Simulation summary

We ran r2SCAN+rVV10 on Zr3AlN(001) grown on CuTe(001) and found that its ideal work of separation is 1.75 J m-2, its minimum interfacial distance is 2.87 angstrom and its work function difference (Zr3AlN minus CuTe) is -1.12 eV.
When TiSi2(001) (Cmcm) grown on CuInSe2(110) is calculated with r2SCAN+rVV10 (remark: this method failed a lab check: work of separation), the ideal work of separation is 1.13 J m-2.
We ran r2SCAN+rVV10 on BeO(10-10) grown on rhombohedral InSe(0001) and found that its ideal work of separation is 0.28 J m-2, its minimum interfacial distance is 3.11 angstrom and its interface dipole potential is -0.02 eV.
We ran r2SCAN+rVV10 on P43212 ZnP2(001) on Pca21 HfO2(100) and found that its ideal work of separation is 0.95 J m-2, its minimum interfacial distance is 2.03 angstrom and its interface dipole potential is -0.27 eV.
We ran r2SCAN+rVV10 on Fm-3m GeTe(100) on Fm-3m NaCl(100) and found that its ideal work of separation is 0.23 J m-2, its minimum interfacial distance is 3.42 angstrom and its interface dipole potential is 0.17 eV.
When Pd20Te7(11-20) grown on trigonal La2O3(0001) is calculated with r2SCAN+rVV10 (remark: this method failed a lab check: work of separation), the ideal work of separation is 0.88 J m-2.
We ran r2SCAN+rVV10 on CuAlSe2(110) grown on ZnSnP2(110) and found that its work of separation W_sep is 1.56 J m-2, its minimum distance across the interface is 2.21 angstrom and its interface dipole energy is 0.09 eV.
When I4/mcm CoSn2(110) on Fd-3m YRh2(111) is calculated with r2SCAN+rVV10, the ideal work of separation is 3.62 J m-2, the minimum interfacial distance is 2.51 angstrom and the work function difference (CoSn2 minus YRh2) is 1.13 eV.
When MoSe2(0001) grown on Bi2OS2(001) is calculated with r2SCAN+rVV10, the ideal work of separation is 0.37 J m-2, the minimum interfacial distance is 3.68 angstrom and the interface dipole potential is 0.03 eV.
When cubic TaN(100) grown on Ga2AsP(100) [zincblende (110)] is calculated with r2SCAN+rVV10 (remark: this method failed a lab check: work of separation), the ideal work of separation is 1.49 J m-2.
We ran r2SCAN+rVV10 on P6422 TaSi2(10-10) on P212121 KAs(001) (remark: this method failed a lab check: work of separation) and found that its ideal work of separation is 1.22 J m-2.
When Cmc21 SrBi2Ta2O9(110) on Fm-3m Li2O(111) is calculated with r2SCAN+rVV10, the ideal work of separation is 0.77 J m-2, the minimum interfacial distance is 1.76 angstrom and the interface dipole potential is 1.27 eV.